First-principles data

## monoclinic RbHS in #11, neutral H-site vacancy, 36-atom supercell
B1WC results
remark: doubtful: differences from other cells or methods may come from unequal k-meshes, smearings or other settings
largest spin moment on one atom: 0.502 μB

## monoclinic SrYAgSe3 in #11
HSE06 hybrid DFT results
calculated smallest direct gap: 1.746 eV
hole mass (harmonic mean over directions): 0.588 m_e

## orthorhombic VB(001) in #62, film thickness 4.3 Å
r2SCAN meta-GGA results
density of states within about 0.2 eV of the Fermi level: 0.702 states/eV per atom

## PdSnSe4, neutral Se vacancy (next to 2 Pd and 1 Sn) in a sheet, 36-atom cell
r2SCAN meta-GGA results
ionization energy: 5.69 eV